With PBEsol+SOC, we obtain for MoPbS4 (Cmmm) a density of states N(E) averaged over approximately E_F ± 0.2 eV of 0.520 states/eV per atom.
Calculations on orthorhombic Al2ScYN4 (Cmmm) with PET-MAD-S 1.6 (machine-learned potential) yield an E_f of -1.44 eV/atom.
Calculations on tetragonal Cu4GeSiO8 (I-4) with SevenNet-0 (machine-learned potential) (remark: doubtful: it relaxed to a cell whose proportions differ from the given one's by over 8%) yield a volume of 11.9 Å3/atom.
With DFT (PBEsol), we obtain for InAl3O6 (R32) a computed bandgap energy of 3.68 eV.
With PET-OMAD-S (machine-learned potential), we obtain for tetragonal ScMg2AsO2 (I4/mmm) (pressurized to 4 GPa) a volume of 13.4 Å3/atom.
With DFT (PBE), we obtain for CdMnTe2 (R3m) (remark: not the ground state) a volume of 34.1 Å3/atom.
With PBE+D3, we obtain for InGaSb2 (Cm) (Cm order) (remark: doubtful: it includes the strain energy of another functional's geometry) a ΔE vs. P1 order of 6.103 meV/atom.
With DFT (PBEsol), we obtain for monoclinic VTa3O10 (Pm) (pressurized to 15 GPa) a volume of 12.5 Å3/atom.
With DFT (PBE), we obtain for rhombohedral Ga7N3As3Bi (R3m) a density of states N(E) averaged over approximately E_F ± 0.4 eV of 0.195 states/eV per atom.
With DFT (PBE), we obtain for orthorhombic Sn2Cu2AgNi3 (Pmm2) an a-axis length of 4.355 Å, a lattice parameter b of 5.720 Å, a unit-cell edge length c of 4.661 Å, a mass per unit volume of 9.274 g/cc, an average nearest-neighbor distance of 2.649 Å and a d_min(Cu–first shell) of 2.636 Å.
With AM05, we obtain for AlBN2 (P3m1) (at 16 GPa) a volume of 7.7 Å3/atom.
With DFT-LDA, we obtain for AlTaO4 (C2/m) (remark: doubtful: it includes the strain energy of another functional's geometry) an E_f of -3.36 eV/atom.
Calculations on trigonal GeZn2O3 (P3m1) with DFT (PBE) yield a volume of 13.7 Å3/atom.
Calculations on L12 Rh3V with PW91 yield a computed bandgap energy of 0.00 eV.
With DFT (PBE), we obtain for 24R-ZnS (R3m) (-1.5% biaxial strain in the (11-20) plane) an electron effective mass of 0.17 mₑ. Experimentally, unstrained ZnS (hexagonal (C6v)) has an electron mass of 0.28 m_e (single crystal).
Calculations on trigonal Cd4SSeTe2 (P3m1) (-2% strain applied along the [0001] axis) with optB88-vdW (remark: doubtful: the gap is so narrow that the bands may be crossed or inverted) yield a computed bandgap energy of 0.12 eV.
With r2SCAN+rVV10, we obtain for SnWS4 (P2/m) a density of states N(E) averaged over approximately E_F ± 0.2 eV of 0.260 states/eV per atom.
With DFT (PBE), we obtain for monoclinic Ta2ZrHgO8 (Cm) an electron effective mass of 0.78 mₑ.
With PBE+U, we obtain for Eu2RuSi3 (P6/mmm) a largest atomic spin magnetic moment of 6.700 μB.
Calculations on orthorhombic GeSiO3 (Amm2) with DFT (r2SCAN) yield an E_f of -2.02 eV/atom.
With DFT (r2SCAN), we obtain for LiCrSi2O6 (C2/c) a net magnetic moment μ of 0.30 μB/atom.
With DFT (r2SCAN), we obtain for tetragonal Hf2SnBaO6 (P4/mmm) a mass per unit volume of 8.241 g/cc, an average nearest-neighbor distance of 2.246 Å, an a-axis length of 5.866 Å, a unit-cell edge length c of 4.151 Å and an average distance from the Sn site to its 12 nearest neighbors of 2.933 Å.
Calculations on orthorhombic CuPtLi (Imma) with DFT (PBE) yield an E_f of -0.34 eV/atom.
Calculations on trigonal Mg8S7Se (P3m1) (-1% strain applied along the [0001] axis) with DFT (r2SCAN) yield a hole eff. mass (directional harmonic avg.) of 0.782 mₑ.
Calculations on orthorhombic Cd5S3SeTe (Imm2) with rev-vdW-DF2 (remark: doubtful: it includes the strain energy of another functional's geometry) yield an E_f of -0.62 eV/atom.
With DFT (PBE), we obtain for monoclinic AlGa3P2As2 (Cm) a d_min(Al–first shell) of 2.388 Å and a d_max from Al to its first coordination shell of 2.480 Å.
With DFT (PBE), we obtain for InP a computed bandgap energy of 0.43 eV. Measurements on it find a band gap of 1.3 eV (300 K).
With DFT (PBE), we obtain for monoclinic Ge2SiN4 (P21/m) a volume of 12.0 Å3/atom.
Calculations on In2MnFeO6 (P-6m2) (+1.5% biaxial strain in the (0001) plane) with DFT (PBEsol) yield a net magnetic moment μ of 0.86 μB/atom.
Calculations on a 2D sheet of Al2NCl with GLLB-SC yield an electron effective mass of 0.75 mₑ.
With DFT (PBE), we obtain for monoclinic AlGaNAs (Cm) (ordering with Cm symmetry, 50% of pairs unlike) (remark: doubtful: it includes the strain energy of another functional's geometry) an E_f of -0.43 eV/atom.
With DFT (PBEsol), we obtain for TiHfCN (R3m) (-1.5% uniaxial strain along [0001]) a volume of 10.7 Å3/atom.